Calculated properties

PET-MAD-S 1.6 (machine-learned potential) gives TaNb2MoC4 (P1) (Cm order) (remark: doubtful: the cells may differ in a second way, such as a distortion that only some of them made, so their differences needn't come from the stated change) an energy relative to the C2/m order of -5.019 meV/atom.
rev-vdW-DF2 gives Hf3PtSe8 (P1) (Cm order) (remark: doubtful: a label or description may not fit the structure that was computed) an energy relative to the C2/m order of 0.005 meV/atom.